compound; space group; functional; remark; magnetic moment [μB/atom]
zinc-blende Ge0.5Si0.5; F-43m, no. 216; DFT-HSE06; -; 0.00
Sc2ZrN2; P-3m1, no. 164; r2SCAN+rVV10; -; 0.00
CsZn4Ga5Te3Se3S6; P1; r2SCAN+rVV10; -; 0.00
In2Ga3AlAs6; P21, no. 4; r2SCAN+rVV10; -; 0.00
Hf2Zr6C7; Fm-3m, no. 225; DFT-r2SCAN; -; 0.00
strontium dibromide; P-3m1, no. 164; r2SCAN+rVV10; -; 0.00
Tl2ReTc3O16; P-1, no. 2; r2SCAN+rVV10; -; 0.00
Ga15PbSnSb15; Cm, no. 8; HSEsol; -; 0.00
Sr15Cu32MgO32; P-4m2, no. 115; B3LYP; -; 0.00
MgBeI4; I222, no. 23; r2SCAN+rVV10; -; 0.00
ordered Mg0.5Zn0.5Sn0.5Ge0.5N2; Pc, no. 7; DFT-r2SCAN; -; 0.00
Hg2Pt3S8; R-3m; DFT-r2SCAN; -; 0.00
CoRhGe2; P21/c; DFT-r2SCAN; -; 0.00
palladium ditelluride; Pnnm, no. 58; DFT-r2SCAN; -; 0.00
Li2CaMgAl2N4; P21, no. 4; DFT-r2SCAN; -; 0.00
RuGe8Te2; P-3m1, no. 164; DFT-r2SCAN; -; 0.00
TiAl2Ge; Cmcm; DFT-r2SCAN; -; 0.00
Li4Sc3Zr7Ir8Cu3Sn6Sb4; P2, no. 3; DFT-r2SCAN; -; 0.00
TaPtAl; Imma, no. 74; DFT-r2SCAN; -; 0.00
ordered Ba0.75Sr2.25BiI1.5Br1.5; P4/mmm, no. 123; DFT-HSE06; -; 0.00
Ba35GdGe15SiO4; Pm, no. 6; DFT-r2SCAN; -; 0.00
BiCu2SbS4; P21/c, no. 14; r2SCAN+rVV10; -; 0.00
technetium(III) bromide; Pmmn, no. 59; r2SCAN+rVV10; -; 0.00
Co7Al11; R-3m, no. 166; DFT-r2SCAN; the magnetic order is undecided; 0.00
CoPt2; R-3m, no. 166; DFT-r2SCAN; -; 0.00
Ga2Ge2O7; C2/m, no. 12; r2SCANh; -; 0.00
molybdenum(IV) telluride; R3m, no. 160; HSE06+D3; -; 0.00
W2Pt; P4/nmm, no. 129; DFT (LDA); -; 0.00
niobium diboride; P-3m1, no. 164; DFT-PBEsol; -; 0.00
La4V3SiO16; P-4m2, no. 115; r2SCAN+U; the magnetic order is undecided; 0.04
CsLi2I3; Cmcm, no. 63; DFT-r2SCAN; -; 0.00
Sc6Ni12Pt4Si7; F-43m, no. 216; DFT-r2SCAN; -; 0.00